Simulation summary

With HSE06, we obtain for V_Si near the Si₄O₅N₂/Si(001) interface (0.6 Å into the Si from interface 2, at a site bonded to 2 O + 2 Si) (remark: one site in one model; shallow levels aren't counted; a nearby site is lower; a lower state of another sort isn't counted; the defect moves or rebonds away from this site; includes a wider rearrangement of the stack; probably a metastable form) a stable charge state at the Si CBM of -2 e.